Calculated properties

Formula	Space group	Theory	Local spin moment on V [Bohr magnetons]
V	Im-3m	vdW-DF-cx	0.00
layered LiVO2	-	vdW-DF2	1.34
KV4O10	Cmcm	LAK	0.27
Cr3Si-type V3Ge	-	LAK	1.29
A15 trivanadium silicide	Pm-3n	optB88-vdW	0.00